Calculated properties

Au5Cu3 (space group P4/mmm) by DFT-r2SCAN => shear modulus 28 GPa, Young's modulus E 79 GPa
Cr3Si-type V3As by DFT-PBEsol => incompressibility 213 GPa
Sc16GaGe7Se32 (space group P-43m), (111) surface by DFT-PBEsol => E_surf 0.52 J/m2
Al3AgAs2Te2 (space group P-4m2) by DFT-r2SCAN => average volume per atom 26.6 Å3/atom
WYO4 (space group Cmmm) by DFT-r2SCAN => theoretical Eg (direct) 1.11 eV, theoretical electronic band gap Eg with SOC included 1.05 eV
ordered Ba0.5Ca0.5O2(110) surface (space group P-1), slab: large by the study of adsorption in HSE06+D4 (starting from r2SCAN's structures) => energy change on fluorine adsorption using the HSE06 hybrid functional with Grimme's D4 dispersion 0.295 eV
CuPd2La(001) surface (space group Pnma) by DFT-r2SCAN => work function Φ 3.36 eV
Sr4Zr3O10 (space group Pbca) by DFT-r2SCAN => average volume per atom 14.5 Å3/atom
NiCoY (space group Imma) by DFT-r2SCAN => crystal elongation from the Wulff construction 1.02, flatness of the equilibrium crystal shape 1.04, fractional area of the dominant set of symmetry-equivalent faces on the Wulff polyhedron 22 %, average surface energy γ_avg of the Wulff particle 1.57 J/m2, formation energy of a 5 nm nanoparticle -0.021 eV atom⁻¹, Wulff shape sphericity Ψ 0.97
Ti3NbPb2C2 (space group P3m1) by RPA on RPBE's orbitals, for r2SCAN+rVV10's lowest face => surface energy γ (RPA) 1.55 J/m2
AlSr3Ge2 (space group C2/m), elements: metals by DFT-r2SCAN => formation energy of the most stable exchange antisite pair 0.53 eV
InAu5 (space group R32) by the RPA on formation and cohesion (on r2SCAN's orbitals) => cohesive energy in the random-phase approximation 3.26 eV atom⁻¹